DFT results

Formula & Space group & Theory & Fermi speed [10⁵ m/s] \\
\hline
Y$_3$Rh$_3$Ga$_8$ & Immm & DFT (r2SCAN) & 3.48 \\